Computed values

compound, symmetry, system, method, formation energy per atom [eV atom⁻¹], measured
NiGe6, P-3m1, spin polarisation off, r2SCAN meta-GGA, -0.04, -
LaAg3Sb2, P-6m2, -, r2SCAN+rVV10, -0.39, -
CrTi2N3, Immm, -, r2SCAN meta-GGA, -1.55, -
In2RuMoSe6, P-1, -, r2SCAN+rVV10, -0.58, -
Th2SbON, I-4m2, -, r2SCAN+rVV10, -2.50, -
LaNi2NO5, C2/m, -, r2SCAN+U, -1.66, -
VN, R-3m, -, r2SCAN meta-GGA, -1.32, "VN (B1, Fm-3m): formation enthalpy -217.3 kJ/mol"
MoS3, C2, -, r2SCAN+rVV10, -0.72, MoS3 (phase not stated): formation enthalpy -257.3 kJ/mol (298 K)